DFT results

Q: What does r2SCAN shifted to the HSE06 gap give for NaCrHfS4 (P2/m)?
A: The refractive index at 589 nm (nearly perpendicular to the ab plane) is 2.46, the refractive index at 589 nm (at 4° from a) is 3.01 and the refractive index at 589 nm (along b) is 3.20.

Q: What does DFT (r2SCAN) give for Y8SiSe3S4 (R-3m)?
A: The unscreened plasma energy of free electrons is 3.80 eV, the least unscreened plasma energy over polarisations is 3.60 eV, the lowest plasmon is 17.20 eV, the plasmonic quality −ε1/ε2 at 633 nm is 0.37, the sunlight absorbed by an opaque piece is 45 % and the daylight through a 10 nm film is 63 %.

Task: estimate the DFT (r2SCAN) result for EuZn(OH)4·H2O (P-1).
Answer: energy of formation -1.48 eV/atom

Task: estimate the DFT (r2SCAN) result for LaYPt4 (F-43m).
Answer: interband ε2 (3 eV) 16 and interband ε2 (5 eV) 8.8

Task: estimate the DFT (r2SCAN) result for Ta3Mo (P2_1/m).
Answer: absorption of a small sphere in water (400 to 700 nm) 13 μm²/μm³ and absorption of a small sphere in water (700 to 1350 nm) 4.9 μm²/μm³

Task: estimate the DFT (r2SCAN) result for Sc11Ni4Ga9 (Cmmm).
Answer: energy of formation -0.67 eV/atom

Task: estimate the DFT (r2SCAN) result for Sr2Cu4Zn3Ga (P-4m2).
Answer: mean Bader charge (Sr) 1.38 e, mean Bader charge (Cu) -0.50 e, mean Bader charge (Zn) -0.18 e and mean Bader charge (Ga) -0.20 e

Task: estimate the r2SCAN+rVV10 shifted to the HSE06 gap result for C12H14CaN2O8 (C2/m).
Answer: refractive index at long wavelengths 1.69, electronic permittivity 2.87, refractive index at 589 nm 1.73, birefringence at long wavelengths 0.256, birefringence at 589 nm 0.297 and Abbe number 25

Task: estimate the DFT (r2SCAN) result for La3Cu2Ag4 (C2/m).
Answer: width of hyperbolic range 0.00 eV and mean interband ε2 from 800 to 2500 nm 41

Q: What does hybrid DFT (HSE06) give for BaHf2F11 (Ibam)?
A: The calculated band gap is 0.00 eV.

Q: What does DFT (r2SCAN) give for Ba2Ga2Al3 (C2/m)?
A: The electrons per atom (filled shells, Al 3p) is 2.4 and the band centre from the Fermi level (filled shells, Al 3p) is -2.71 eV.

Task: estimate the DFT (r2SCAN) result for La2GaSn (P2_1/m).
Answer: energy of formation -0.84 eV/atom